TASK predicts that a zirconium substitutional on aluminum in chalcopyrite AgAlSe₂ (substitution level 1/10) has a net spin magnetization integrated over the cell of 0.989 Bohr magnetons and a maximum local spin moment of 0.732 Bohr magnetons.

PBEsol gives Al substituting for Ga in Mn3Ga in P21/m (1 in 8) (remark: doubtful: the cells may be in different spin or electronic states, so their differences needn't come from the stated change) a net spin magnetization integrated over the cell of 0.149 Bohr magnetons.

PBEsol+SOC predicts that a cobalt substitutional on vanadium in tetragonal zircon BiVO₄ (substitution level 1/6) (remark: doubtful: the moment doesn't fit the electron count, so bands are partly filled on this k-mesh) has a net spin magnetization integrated over the cell of 3.307 Bohr magnetons, a maximum local spin moment of 1.972 Bohr magnetons and a highest atom-resolved orbital moment mL in absolute value of 0.036 Bohr magnetons.

r2SCAN predicts that a neutral Mn-on-V antisite in V2MnBr6 in C2/m (27-atom cell) (remark: not the ground state) has a net spin magnetization integrated over the cell of 35 Bohr magnetons and a maximum local spin moment of 4.619 Bohr magnetons.

r2SCAN+D3(BJ) gives a niobium substitutional on zirconium in K₂Li₂ZrTe₄ in C222, No. 21 (substitution level 1/4) a net spin magnetization integrated over the cell of 1 Bohr magnetons and a maximum local spin moment of 0.729 Bohr magnetons.

LDA gives an antimony substitutional on tellurium in ordered Cd₀.₅Hg₀.₅Se₀.₇₅Te₀.₂₅ in R3m, No. 160 (substitution level 1/4) (remark: doubtful: the moment doesn't fit the electron count, so bands are partly filled on this k-mesh) a net spin magnetization integrated over the cell of 0.595 Bohr magnetons and a maximum local spin moment of 0.222 Bohr magnetons.

N12 predicts that a zinc substitutional on germanium in α-quartz GeO₂ in P3₁21, No. 152 (substitution level 1/9) has a net spin magnetization integrated over the cell of 2 Bohr magnetons and a maximum local spin moment of 0.447 Bohr magnetons.

LDA predicts that Y substituting for Ca in Ca2Al2O5 in Ima2 (1 in 8) (remark: doubtful: the run may have ended in a false, metastable or unconverged electronic or spin state) has a net spin magnetization integrated over the cell of 0.000 Bohr magnetons and a maximum local spin moment of 0.000 Bohr magnetons.

PBEsol gives a neutral oxygen vacancy (next to 2 Sc and 1 Ta) in ScAlTa₂O₈ in P2/m, No. 10 (24 atoms per supercell) (remark: doubtful) a net spin magnetization integrated over the cell of 0.386 Bohr magnetons and a maximum local spin moment of 0.043 Bohr magnetons.

r2SCAN+rVV10 predicts that a chromium substitutional on cadmium in CdCN₂ in R3̄m, No. 166 (substitution level 1/8) has a net spin magnetization integrated over the cell of 4 Bohr magnetons and a maximum local spin moment of 3.376 Bohr magnetons.

PBEsol+SOC predicts that an antimony substitutional on selenium in ordered Mg₀.₇₅Cd₀.₂₅Se in P4̄3m, No. 215 (substitution level 1/16) (remark: doubtful: the moment doesn't fit the electron count, so bands are partly filled on this k-mesh) has a net spin magnetization integrated over the cell of 0.759 Bohr magnetons, a maximum local spin moment of 0.158 Bohr magnetons and a highest atom-resolved orbital moment mL in absolute value of 0.031 Bohr magnetons.

r2SCAN+D3(BJ) gives a phosphorus substitutional on selenium (site 2 of 6) in ordered In₁.₅Al₀.₅Se₃ in Cm, No. 8 (substitution level 1/18) a net spin magnetization integrated over the cell of 1 Bohr magnetons and a maximum local spin moment of 0.525 Bohr magnetons.

PBEsol gives a neutral hydrogen vacancy in RbK₂IrH₆ in Fm3̄m, No. 225 (30 atoms per supercell) a net spin magnetization integrated over the cell of 1 Bohr magnetons and a maximum local spin moment of 0.255 Bohr magnetons.

r2SCAN gives a neutral cesium self-interstitial in Cs₂HgI₄ in P2₁, No. 4 (28 atoms per supercell) (remark: doubtful) a net spin magnetization integrated over the cell of 0.997 Bohr magnetons.

PBEsol gives a cadmium substitutional on lutetium in YLu₂TaO₇ in Cmcm, No. 63 (substitution level 1/8) (remark: doubtful: the moment doesn't fit the electron count, so bands are partly filled on this k-mesh) a net spin magnetization integrated over the cell of 0.845 Bohr magnetons and a maximum local spin moment of 0.249 Bohr magnetons.

PBEsol predicts that an erbium substitutional on tungsten in scheelite-type BaWO₄ in I4₁/a, No. 88 (substitution level 1/4) has a net spin magnetization integrated over the cell of 6 Bohr magnetons and a maximum local spin moment of 3.134 Bohr magnetons.